{"compound": "amorphous InGaO_x (In/Ga = 1/2)", "system": "O atom (neighbours Ga at 1.86 Å (which has 4 O), Ga at 1.93 Å (5 O), Ga at 1.95 Å (3 O); 4.97 Å from the defect) at an O vacancy (charge +1; the missing O was bonded to 1 In and 2 Ga; nearest metals Ga at 1.7 Å, In at 1.9 Å, Ga at 2.3 Å, In at 2.7 Å and Ga at 3.5 Å)", "method": "LAK on r2SCAN geometries", "remark": "a learned potential made the glass; this form is never the stable one in HSE06", "net s spin on the atom (in its PAW sphere) [electrons]": 0.007, "net p spin on the atom (in its PAW sphere) [electrons]": 0.055}
{"compound": "glassy Ga₂O₃", "system": "Ga atom (neighbours O at 1.86, 1.91, 1.92, 1.92 and 2.09 Å; nearest metal Ga at 2.85 Å; 3.89 Å from the defect) at an O vacancy (charge +1; the missing O was bonded to 3 Ga; nearest metals Ga at 1.6 Å, Ga at 2.8 Å, Ga at 2.9 Å, Ga at 3.2 Å and Ga at 3.3 Å)", "method": "HSE06 on r2SCAN geometries", "remark": "a learned potential made the glass; this form is never the stable one in HSE06", "net s spin on the atom (in its PAW sphere) [electrons]": 0.001, "net p spin on the atom (in its PAW sphere) [electrons]": 0.000, "net d spin on the atom (in its PAW sphere) [electrons]": 0.000}
{"compound": "amorphous 1:4:1 indium-gallium-zinc oxide", "system": "Ga atom (neighbours O at 1.91, 1.91, 1.94, 1.98 and 2.00 Å; nearest metal Ga at 2.91 Å; 4.72 Å from the defect) at an O vacancy (charge +1; the missing O was bonded to 3 Ga; nearest metals Ga at 1.8 Å, Ga at 2.0 Å, Ga at 2.2 Å, Ga at 3.1 Å and Zn at 3.1 Å)", "method": "r²SCAN", "remark": "a learned potential made the glass; it may ionize in a larger cell; this form is never the stable one in HSE06", "net s spin on the atom (in its PAW sphere) [electrons]": 0.009, "net p spin on the atom (in its PAW sphere) [electrons]": 0.005, "net d spin on the atom (in its PAW sphere) [electrons]": 0.001}
{"compound": "a-InGaZnO₄ (cooling rate 270 K/ps)", "system": "Ga atom (neighbours O at 1.82, 1.83, 1.83 and 1.90 Å; nearest metal Zn at 2.97 Å; 4.44 Å from the defect) at an O vacancy (charge +1; the missing O was bonded to 1 In and 3 Zn; nearest metals In at 1.6 Å, Zn at 1.9 Å, Zn at 2.3 Å, Zn at 2.4 Å and Ga at 3.6 Å)", "method": "r²SCAN", "remark": "a learned potential made the glass; this form is never the stable one in HSE06", "net s spin on the atom (in its PAW sphere) [electrons]": 0.004, "net p spin on the atom (in its PAW sphere) [electrons]": 0.007, "net d spin on the atom (in its PAW sphere) [electrons]": 0.001}
{"compound": "amorphous GaZnO_x (Ga/Zn = 5/1)", "system": "Ga atom (neighbours O at 1.84, 1.86 and 1.89 Å; nearest metal Ga at 2.96 Å; 1.66 Å from the defect) with the most spin in its sphere at an O vacancy (charge +1; the missing O was bonded to 3 Ga; nearest metals Ga at 1.7 Å, Ga at 1.9 Å, Ga at 2.1 Å, Ga at 2.8 Å and Zn at 3.1 Å)", "method": "HSE06 on r2SCAN geometries", "remark": "a learned potential made the glass; this form is never the stable one in HSE06", "net s spin on the atom (in its PAW sphere) [electrons]": 0.097, "net p spin on the atom (in its PAW sphere) [electrons]": 0.104, "net d spin on the atom (in its PAW sphere) [electrons]": 0.013}
{"compound": "amorphous 1:1:2 indium-gallium-zinc oxide", "system": "O atom (neighbours Ga at 1.91 Å (which has 4 O), Zn at 1.93 Å (3 O), Zn at 2.17 Å (4 O), In at 2.58 Å (6 O); 2.42 Å from the defect) at interstitial H (charge 0; as H on metal; nearest metals Zn at 1.8 Å, Zn at 1.8 Å, Ga at 2.5 Å, Zn at 2.9 Å and Zn at 3.0 Å)", "method": "r²SCAN", "remark": "a learned potential made the glass; the structure isn't a minimum in HSE06; this form is never the stable one in HSE06", "net s spin on the atom (in its PAW sphere) [electrons]": 0.004, "net p spin on the atom (in its PAW sphere) [electrons]": 0.097}
{"compound": "amorphous InZnO_x (In/Zn = 2/1)", "system": "H atom (neighbours In at 1.86 Å (which has 4 O), In at 1.92 Å (5 O); nearest O at 2.62 and 2.68 Å; H at 2.18 Å) at an O vacancy holding two H (charge +1; as two H on metals; the missing O was bonded to 2 In and 2 Zn; nearest metals Zn at 2.1 Å, In at 2.3 Å, In at 2.5 Å, In at 3.0 Å and Zn at 3.3 Å)", "method": "HSE06 on r2SCAN geometries", "remark": "a learned potential made the glass; the structure isn't a minimum in HSE06; this form is never the stable one in HSE06", "net s spin on the atom (in its PAW sphere) [electrons]": 0.077}
{"compound": "amorphous GaZnO_x (Ga/Zn = 1/5)", "system": "O atom (neighbours Ga at 1.81 Å (which has 4 O), Zn at 1.91 Å (3 O), Zn at 1.95 Å (4 O); 5.72 Å from the defect) at an O vacancy holding one H (charge 0; as H on metal; the missing O was bonded to 4 Zn; nearest metals Zn at 1.8 Å, Zn at 1.8 Å, Zn at 2.2 Å, Zn at 2.7 Å and Zn at 3.3 Å)", "method": "LAK on r2SCAN geometries", "remark": "a learned potential made the glass; it may ionize in a larger cell; this form is never the stable one in HSE06", "net s spin on the atom (in its PAW sphere) [electrons]": 0.002, "net p spin on the atom (in its PAW sphere) [electrons]": 0.039}